First-principles data

adsorbed O$_{2}$ on Ru(0001) with preadsorbed Cl at 5.9 atoms/nm², periodic surface cell of 1.02 square nanometres by rev-vdW-DF2 → minimum adsorbate–surface O–Ru distance 1.97 Å, d_O–O of the adsorbed species 1.46 Å